DFT results

When C3S2Cl4 in P21/c is calculated with r2SCAN+rVV10, the hole eff. mass (a direction) is 1.5 m₀ and the hole effective mass along the b axis is 40 m₀.